| Formula | Symmetry | Method | Density of states within about 0.4 eV of the Fermi level [states/eV per atom] |
|---|---|---|---|
| NiAs-type NiBi | P63/mmc | r²SCAN | 0.623 |